Computed values

A surface Si atom (bonded to 3 Si, and to B of the adsorbate; 0.2 Å below the adsorbate-free surface's top heavy atom) beside reacted BMe3 (split into C2H6B (on Si) and CH3 (on Si)) on clean Si(100)-p(2×2) surface with asymmetric dimers (coverage 0.85 per nm²) was studied in r²SCAN on r²SCAN+rVV10 geometries (remark: other products may be lower), where its ground-state q_Bader(Si) equals 0.64 e and its Bader charge of Si with the core hole (hole charge included) equals -1.31 e.

Si_In at the (111) intrinsic stacking fault in InP in F-43m (charge +1) was studied in r²SCAN (VASP), where its Bader charge of Si at the site nearest the fault plane equals 1.8 e, its minimum Si–P separation for the site nearest the fault plane equals 2.307 Å, its Si off-site displacement (site nearest the fault plane) equals 0.01 Å, its Q_Bader(Si), far from the fault equals 1.8 e, its shortest Si–P bond length far from the fault equals 2.307 Å and its Si off-site displacement (far from the fault plane) equals 0.00 Å.

A surface Si atom (bonded to 3 O, and to C of the adsorbate; 1.9 Å below the adsorbate-free surface's top heavy atom) beside reacted 3-hexyne (turned into C7H13 (with CH3 from the slab, on Si)) on amorphous SiO2 with 4.1 Si-CH3 per nm² (coverage 0.69 per nm²) was studied in r²SCAN on r²SCAN+rVV10 geometries (remark: one small patch, and a learned potential made the glass; other products may be lower), where its ground-state q_Bader(Si) equals 3.12 e and its Bader charge of Si with the core hole (hole charge included) equals 2.94 e.

Within r2SCAN, the point defect Au_i in beta-Si3N4 (charge -1) is found to have a ⟨q_Bader⟩ over 3 Si atoms at 2.6 Å from the defect centre of 3.03 e, a ⟨q_Bader⟩ over 3 N atoms at 2.6 Å from the defect centre of -2.28 e, a ⟨q_Bader⟩ over 6 N atoms at 2.9 Å from the defect centre of -2.30 e, a ⟨q_Bader⟩ over 3 Si atoms at 3.1 Å from the defect centre of 3.07 e, a net Bader charge of one silicon atom located 4.0 Å from the centre of the defect of 3.08 e and a ⟨q_Bader⟩ over 3 N atoms at 4.4 Å from the defect centre of -2.30 e.

A Si atom (in SiH3; bonded to 3 H, and to O of the surface) of reacted SiH3Cl (split into SiH3 (on O) and Cl (on Al)) on clean α-Al2O3(0001) (coverage 0.73 per nm²) was studied in r²SCAN on r²SCAN+rVV10 geometries (remark: other products may be lower), where its ground-state q_Bader(Si) equals 2.77 e, its Bader charge of Si with the core hole (hole charge included) equals 2.08 e and its extra electrons in the adsorbate's Bader volumes with the core hole relative to the ground state (overestimate of charge transfer) equals 0.30.

A Si atom (in C3H9Si; bonded to 3 C, and to O of the surface) of the adsorbed product of the step O-H* + SiMe3(NMe2) → O-SiMe3* + HNMe2 on Ge(100)-2×1 surface saturated with H–Ge–Ge–OH dimers, all oriented the same way within a row (coverage 0.78 per nm²) was studied in r²SCAN on r²SCAN+rVV10 geometries (remark: the product may have lower forms), where its ground-state q_Bader(Si) equals 2.91 e, its Bader charge of Si with the core hole (hole charge included) equals 2.22 e and its extra electrons in the adsorbate's Bader volumes with the core hole relative to the ground state (overestimate of charge transfer) equals 0.24.

Within r2SCAN, Si_i diffusion in Ta2N in P-31m is found to have a silicon Bader net charge in the minimum-energy state of -1.07 e, a μ(Si) in the lowest-energy state of 0.0 μB, a relaxation volume Ω_rel of the lowest-energy state of 16.7 Å^3, a minimum Si-Ta distance in the ground state of 2.33 Å and a minimum Si-N distance in the ground state of 2.69 Å.

The H_i-B_C complex in 4H-SiC (4H polytype, charge 0, on the C site with 4 Si at 1.89 Å) was studied in r2SCAN, where its ⟨q_Bader⟩ over 2 Si atoms at 1.8 Å from the defect centre equals 2.64 e, its ⟨q_Bader⟩ over 2 Si atoms at 2.3 Å from the defect centre equals 2.59 e, its ⟨q_Bader⟩ over 4 C atoms at 2.7 Å from the defect centre equals -2.72 e, its ⟨q_Bader⟩ over 2 Si atoms at 3.1 Å from the defect centre equals 2.73 e, its ⟨q_Bader⟩ over 2 C atoms at 3.2 Å from the defect centre equals -2.74 e and its ⟨q_Bader⟩ over 3 C atoms at 3.5 Å from the defect centre equals -2.73 e.

Within r²SCAN on r²SCAN+rVV10 geometries, a Si atom (bonded to H and 3 N) of intact adsorbed SiH(NMe2)3 on bare CoSi2(111), ending in a Si-Co-Si trilayer (coverage 0.91 per nm²) (remark: at best metastable, as a reacted form is lower; the hole is probably overscreened in this small cell) is found to have a Bader charge of Si with the core hole (hole charge included) of 2.41 e and an extra electrons in the adsorbate's Bader volumes with the core hole relative to the ground state (overestimate of charge transfer) of 0.52.

The point defect Si_Y in C-type Y2O3 (charge -1, on the Y site with 6 O at 2.25 to 2.33 Å, atom: Si with 3 O at 1.70 to 1.71 Å and 3 Y at 2.90 to 3.01 Å, part of the defect) was studied in r2SCAN, where its Si Bader charge q (ground state) equals 1.84 e.

Within r²SCAN on r²SCAN+rVV10 geometries, a surface Si atom (bonded to H, 4 Ni and Si; 0.1 Å above the adsorbate-free surface's top heavy atom) beside reacted GeH4 (split into GeH3 (on Ni and Si) and H (on Si)) on bare (010) surface of NiSi (space group Pnma, b < a and b < c) (coverage 0.89 per nm²) (remark: the thin slab distorts; the surface is metastable, as it has a lower form; other products may be lower) is found to have a ground-state q_Bader(Si) of 0.84 e and a Bader charge of Si with the core hole (hole charge included) of -0.08 e.

A Si atom (bonded to O and 3 C) of intact adsorbed SiMe3(OH) on bare Ru(0001) (coverage 0.99 per nm²) was studied in r²SCAN on r²SCAN+rVV10 geometries (remark: the hole is probably overscreened in this small cell), where its Bader charge of Si with the core hole (hole charge included) equals 2.21 e and its extra electrons in the adsorbate's Bader volumes with the core hole relative to the ground state (overestimate of charge transfer) equals 0.36.

Within r²SCAN on r²SCAN+rVV10 geometries, a Si atom (bonded to 3 H, and to 2 Cu of the surface) of intact adsorbed Si2H6 on clean Cu(111) (coverage 1.14 per nm²) (remark: partly dissociated, with a bond stretched by over 18%; at best metastable, as a reacted form is lower) is found to have a ground-state q_Bader(Si) of 1.80 e, a Bader charge of Si with the core hole (hole charge included) of 0.81 e and an extra electrons in the adsorbate's Bader volumes with the core hole relative to the ground state (overestimate of charge transfer) of 1.05.

A Si atom (in SiH3; bonded to 3 H, and to O of the surface) of reacted SiH4 (split into SiH3 (on O) and H (on Ga)) on clean a-InGaZnO4 slab (coverage 0.86 per nm²) was studied in r²SCAN on r²SCAN+rVV10 geometries (remark: one small patch, and a learned potential made the glass; other products may be lower), where its ground-state q_Bader(Si) equals 2.78 e, its Bader charge of Si with the core hole (hole charge included) equals 2.15 e and its extra electrons in the adsorbate's Bader volumes with the core hole relative to the ground state (overestimate of charge transfer) equals 0.30.

Within r²SCAN on r²SCAN+rVV10 geometries, a Si atom (bonded to 3 H, and to Si and Ti of the surface) of intact adsorbed Si2H6 on bare TiSi2 (001) substrate (C54 phase) (coverage 0.64 per nm²) (remark: the thin slab distorts; the surface is metastable, as it has a lower form; partly dissociated, with a bond stretched by over 18%; at best metastable, as a reacted form is lower) is found to have a ground-state q_Bader(Si) of 1.61 e, a Bader charge of Si with the core hole (hole charge included) of 0.63 e and an extra electrons in the adsorbate's Bader volumes with the core hole relative to the ground state (overestimate of charge transfer) of 0.98.

Vacancy-mediated silicon diffusion in TiN in Fm-3m (on N's site, paired with a vacancy of N) was studied in r2SCAN, where its silicon Bader net charge in the minimum-energy state equals -1.31 e, its μ(Si) in the lowest-energy state equals 0.0 μB, its relaxation volume Ω_rel of the lowest-energy state equals 12.5 Å^3 and its minimum Si-Ti distance in the ground state equals 2.26 Å.

Within r2SCAN, the V_N-Si_Al complex in 2H-AlN (charge 0, atom: Si with 3 N at 1.82 to 1.85 Å, part of the defect) (remark: the vacancy's electrons may be shared out unevenly) is found to have a Si Bader charge q (ground state) of 1.62 e.

The H_i-Si_Hf complex in baddeleyite-type HfO2 (charge +1, atom: Si with 4 O at 1.63 to 1.69 Å, part of the defect) was studied in r2SCAN, where its Si Bader charge q (ground state) equals 3.15 e.

Vacancy-mediated silicon diffusion in HfN in Fm-3m (on Hf's site, paired with a vacancy of Hf) was studied in r2SCAN, where its silicon Bader net charge in the minimum-energy state equals 2.90 e, its μ(Si) in the lowest-energy state equals 0.0 μB, its relaxation volume Ω_rel of the lowest-energy state equals -5.9 Å^3 and its minimum Si-N distance in the ground state equals 1.84 Å.

The point defect Si_i in TiAlN2 in I41/amd (an ordered alloy) was studied in r2SCAN, where its Si Bader charge equals 1.57 e, its magnetic moment on the Si atom equals 0.0 μB, its relaxation volume ΔV_rel equals 21.5 Å^3, its shortest Si-N interatomic distance equals 1.74 Å and its shortest Si-Al interatomic distance equals 2.06 Å.

A Si atom (in C3H9Si; bonded to 3 C, and to O of the surface) of the adsorbed product of the step SiMe3(NMe2) → SiMe3* + NMe2* on β-Ga2O3 (010) surface without adsorbates (coverage 0.73 per nm²) was studied in r²SCAN on r²SCAN+rVV10 geometries (remark: the surface is metastable, as it has a lower form; the product may have lower forms), where its ground-state q_Bader(Si) equals 2.89 e, its Bader charge of Si with the core hole (hole charge included) equals 2.18 e and its extra electrons in the adsorbate's Bader volumes with the core hole relative to the ground state (overestimate of charge transfer) equals 0.26.

Si_i diffusion in TaC in Fm-3m was studied in r2SCAN, where its silicon Bader net charge in the minimum-energy state equals 2.58 e, its μ(Si) in the lowest-energy state equals 0.0 μB, its relaxation volume Ω_rel of the lowest-energy state equals 17.2 Å^3, its minimum Si-C distance in the ground state equals 1.85 Å and its minimum Si-Ta distance in the ground state equals 2.35 Å.

Within r2SCAN, Al-site Si at the (110) generalized stacking fault, at the energy maximum along the [001] slip path, in RuAl in Pm-3m (remark: this method probably overstates the magnetism) is found to have a Bader charge of Si at the site nearest the fault plane of 0.70 e, a nearest-neighbor distance of Si on the site nearest the fault plane of 2.357 Å, a Q_Bader(Si), far from the fault of 0.59 e and a shortest interatomic distance to Si at a site far from the fault of 2.515 Å.

Within r²SCAN on r²SCAN+rVV10 geometries, a Si atom (in Cl2Si; bonded to 2 Cl, and to 2 Co of the surface) of reacted SiCl4 (split into Cl2Si (on Co) and 2 × Cl (on Co)) on bare Co(0001) (coverage 1.19 per nm²) (remark: other products may be lower) is found to have a ground-state q_Bader(Si) of 1.60 e, a Bader charge of Si with the core hole (hole charge included) of 0.77 e and an extra electrons in the adsorbate's Bader volumes with the core hole relative to the ground state (overestimate of charge transfer) of 1.40.

A surface Si atom (bonded to H, Si and Ge, and to N of the adsorbate; level with the adsorbate-free surface's top heavy atom) beside reacted Sn(NMe2)4 (split into C6H18N3Sn (on Ge) and C2H6N (on Si)) on H-terminated Si0.5Ge0.5(100)-(2×1) (one H per dimer atom) (coverage 0.82 per nm²) was studied in r²SCAN on r²SCAN+rVV10 geometries (remark: one random arrangement of the alloy; other products may be lower), where its ground-state q_Bader(Si) equals 1.56 e and its Bader charge of Si with the core hole (hole charge included) equals 0.63 e.

A Si atom (in Cl2Si; bonded to 2 Cl, and to O and Ir of the surface) of reacted Si2Cl6 (split into Cl2Si (on Ir and O), Cl3OSi (with O from the slab, on Ir) and Cl (on Ir)) on Ir(111), with a quarter layer of O in fcc hollows (2×2) (coverage 0.98 per nm²) was studied in r²SCAN on r²SCAN+rVV10 geometries (remark: other products may be lower), where its ground-state q_Bader(Si) equals 2.52 e, its Bader charge of Si with the core hole (hole charge included) equals 1.79 e and its extra electrons in the adsorbate's Bader volumes with the core hole relative to the ground state (overestimate of charge transfer) equals 1.30.